| formula | case | method | remark | shift of the onset of the O K-edge absorption (relative to the same atom without the defect) [eV] | shift of the centroid of the O K-edge absorption (relative to the same atom without the defect) [eV] |
|---|---|---|---|---|---|
| non-crystalline In-Zn oxide of metal composition In:Zn = 1:3 | O atom (neighbours Zn at 1.97 Å (which has 4 O), Zn at 2.00 Å (4 O), Zn at 2.03 Å (4 O), Zn at 2.15 Å (4 O); 2.53 Å from the defect) at an O vacancy (charge +2; the missing O was bonded to 4 Zn; nearest metals Zn at 2.2 Å, Zn at 2.4 Å, Zn at 2.5 Å, Zn at 2.8 Å and Zn at 3.5 Å) | r²SCAN with half a core hole | such values missed their lab check; a learned potential made the glass | 0.14 | -0.07 |
| non-crystalline Ga-Zn oxide of metal composition Ga:Zn = 1:5 | O atom (of a hydroxyl; neighbours Zn at 1.98 Å (which has 4 O), Zn at 2.02 Å (4 O), Zn at 2.03 Å (4 O); H at 1.008 Å; 1.01 Å from the defect) at interstitial H (charge +1; as a hydroxyl; nearest metals Zn at 2.4 Å, Zn at 2.5 Å, Zn at 2.5 Å, Zn at 2.6 Å and Zn at 2.6 Å) | r²SCAN with a full core hole | such values missed their lab check; a learned potential made the glass | 2.12 | 0.96 |
| amorphous InGaZnO4 of low density (4.75 g/cm³) | O atom (of a hydroxyl; neighbours Ga at 2.04 Å (which has 5 O), In at 2.26 Å (5 O), In at 2.42 Å (6 O); H at 0.976 Å; 0.98 Å from the defect) at interstitial H (charge +1; as a hydroxyl; nearest metals Ga at 2.5 Å, In at 2.8 Å, In at 2.9 Å, In at 3.0 Å and In at 3.0 Å) | r²SCAN with half a core hole | such values missed their lab check; a learned potential made the glass; includes a lasting rearrangement of the glass | 2.21 | 1.27 |
| amorphous In-Ga oxide (In:Ga = 1:2) | O atom (neighbours Ga at 1.80 Å (which has 4 O), Ga at 1.87 Å (5 O), In at 2.19 Å (6 O); 2.49 Å from the defect) at an O vacancy (charge +2; the missing O was bonded to 2 In and 2 Ga; nearest metals In at 2.1 Å, Ga at 2.4 Å, Ga at 2.5 Å, In at 2.5 Å and Ga at 3.6 Å) | LAK with a full core hole on r²SCAN geometries | such values missed their lab check; a learned potential made the glass | -0.39 | -0.37 |
| non-crystalline Ga-Zn oxide of metal composition Ga:Zn = 1:2 | O atom (neighbours Zn at 1.91 Å (which has 4 O), Zn at 1.96 Å (3 O), Zn at 2.00 Å (4 O), Zn at 2.14 Å (4 O); 2.91 Å from the defect) at an O vacancy (charge +2; the missing O was bonded to 3 Zn; nearest metals Zn at 1.8 Å, Zn at 1.9 Å, Ga at 3.0 Å, Ga at 3.1 Å and Ga at 3.2 Å) | r²SCAN with a full core hole | such values missed their lab check; a learned potential made the glass; includes a lasting rearrangement of the glass | 0.41 | 0.24 |
| In-Ga-Zn oxide (amorphous, 1:4:1 metal atomic ratio) | O atom (of a hydroxyl; neighbours In at 2.16 Å (which has 6 O), In at 2.45 Å (6 O); H at 0.970 Å; 0.97 Å from the defect) at interstitial H (charge +1; as a hydroxyl; nearest metals In at 2.5 Å, In at 2.7 Å, Ga at 3.0 Å, In at 3.2 Å and In at 3.3 Å) | LAK with a full core hole on r²SCAN geometries | such values missed their lab check; a learned potential made the glass | 1.71 | 0.24 |
| non-crystalline In-Zn oxide of metal composition In:Zn = 5:1 | O atom (neighbours In at 2.06 Å (which has 5 O), In at 2.16 Å (5 O), In at 2.32 Å (6 O); 2.36 Å from the defect) at an O vacancy (charge +2; the missing O was bonded to 4 In; nearest metals In at 2.1 Å, In at 2.2 Å, In at 2.4 Å, In at 2.8 Å and In at 3.6 Å) | r²SCAN with half a core hole | such values missed their lab check; a learned potential made the glass | -1.14 | 0.37 |
| amorphous In-Ga-Zn oxide (In:Ga:Zn = 1:2:1) | O atom (neighbours Ga at 1.91 Å (which has 3 O), In at 2.09 Å (6 O), In at 2.10 Å (6 O); 3.18 Å from the defect) at an O vacancy (charge 0; the missing O was bonded to 1 In and 2 Ga; nearest metals Ga at 1.5 Å, Ga at 1.8 Å, In at 2.9 Å, In at 2.9 Å and Zn at 3.2 Å) | r²SCAN with a full core hole | such values missed their lab check; a learned potential made the glass | -0.45 | 0.08 |